an O vacancy near the interface of monoclinic HfO2(001) on amorphous SiO2, 6.2 Å into the amorphous SiO2 from interface 1, at a site bonded to 2 Si / HISS (remark: one site in one model; a metastable level in HSE06; the same calculation in HSE06 missed its lab check) / (+1/0) charge transition level above the VBM of monoclinic HfO2 1.70 eV